Calculated properties

Formula	Symmetry	Method	Modulus of elasticity in shear [GPa]	Tensile modulus [GPa]
Ir3Zr5B	P63/mcm	DFT (PBEsol)	44	121
Al2Ge2S7	Imm2	r2SCAN+rVV10	20	50
InSbS3	P21/m	r2SCAN+rVV10	9	23
Ti3O5	C2/m	r2SCAN+U	58	153
SnIn2Se3	P-3m1	r2SCAN+rVV10	19	50
HfIn6S8	Fm-3m	r2SCAN+rVV10	8	23
NiNd4Si3O13	P63	r2SCAN meta-GGA	57	150
ZnLaSi	P-6m2	r2SCAN meta-GGA	63	149
Nb2CH	R-3m	r2SCAN meta-GGA	118	304
GaLiP2S6	R3	r2SCAN meta-GGA	15	37
Mn5Zn3O8	P1	r2SCAN+U	30	84
ScTe4	P4/mcc	r2SCAN+rVV10	21	51